When C$_{16}$H$_{11}$N$_3$ (P$\bar{1}$) is calculated with HSE06+D3, the computed lowest direct band-gap energy E$_{dir}$ is 2.632 eV. When C8H6N2O2Se4 (P-1) is calculated with DFT-LDA, the computed lowest direct band-gap energy E$_{dir}$ is 0.655 eV. We ran GW (G0W0 from HSE06) on LaSF (P4/nmm) and found that its computed lowest direct band-gap energy E$_{dir}$ is 3.025 eV and its optical transition energy (median) is 8.215 eV. As measured, LaSF (P4/nmm) has an optical gap of 3.0 eV (tetragonal, PbFCl type, diffuse reflectance). When CuCsC$_2$ (P4$_2$/mmc) is calculated with HSE, the computed lowest direct band-gap energy E$_{dir}$ is 3.005 eV.